Calculated properties

Hg$_2$Pb$_2$Te$_3$Se (space group Fmm2) / DFT (LDA) (remark: doubtful: it includes the strain energy of another functional's geometry) / excess enthalpy over a mechanical mixture of P$\bar{4}$m2 HgPbSe$_2$ and P$\bar{4}$m2 HgPbTe$_2$: -0.543 meV per atom